Simulation summary

ωB97M(2)//PBE0-D3(BJ) predicts that the gas-phase reaction PdMe2(cod) → PdMe2 + cod (cod: 1,5-cyclooctadiene) (remark: not checked against measurements) has a bond-breaking enthalpy at 298 K of 188.1 kJ/mol.
ωB97M-V//PBE0-D3(BJ) gives the gas-phase reaction ZrF4(NHMe2) → ZrF4 + HNMe2 (remark: not checked against measurements) a bond-breaking enthalpy at 298 K of 109.5 kJ/mol, a ΔG_r at 298 K and 1 bar of 64 kJ/mol, a ΔG_r at 500 K and 1 bar of 31 kJ/mol and a ΔG_r at 700 K and 1 bar of -1 kJ/mol.
PBE0-D3(BJ) gives the gas-phase reaction Zr(NH2)(NMe2)3 → Zr(NH2)(NMe2)2 + NMe2 (remark: not checked against measurements) a bond-breaking enthalpy at 298 K of 345.4 kJ/mol and a ΔS_rxn at 298 K and 1 bar of 175 J/(mol K).
ωB97M-V//PBE0-D3(BJ) gives the gas-phase reaction BaF2 → BaF + F (remark: not checked against measurements) a bond-breaking enthalpy at 298 K of 592.6 kJ/mol, a ΔG_r at 298 K and 1 bar of 559 kJ/mol, a ΔG_r at 500 K and 1 bar of 536 kJ/mol and a ΔG_r at 700 K and 1 bar of 513 kJ/mol.
r2SCAN-D4//PBE0-D3(BJ) gives the gas-phase reaction SnF4(NHMe2) → SnF4 + HNMe2 (remark: not checked against measurements) a bond-breaking enthalpy at 298 K of 143.0 kJ/mol.
r2SCAN-D4//PBE0-D3(BJ) gives the gas-phase reaction Ni(PMe3)3 → Ni(PMe3)2 + PMe3 (remark: this method missed its lab check) a bond-breaking enthalpy at 298 K of 157.9 kJ/mol.
ωB97M-V//PBE0-D3(BJ) gives the gas-phase reaction TaF4(OEt) → TaF3(OEt) + F a bond-breaking enthalpy at 298 K of 580.7 kJ/mol, a ΔG_r at 298 K and 1 bar of 540 kJ/mol, a ΔG_r at 500 K and 1 bar of 511 kJ/mol and a ΔG_r at 700 K and 1 bar of 482 kJ/mol.
ωB97M-V//PBE0-D3(BJ) predicts that the gas-phase reaction SiH3Me → SiH2Me + H has a bond-breaking enthalpy at 298 K of 390.9 kJ/mol, a ΔG_r at 298 K and 1 bar of 353 kJ/mol, a ΔG_r at 500 K and 1 bar of 326 kJ/mol and a ΔG_r at 700 K and 1 bar of 299 kJ/mol.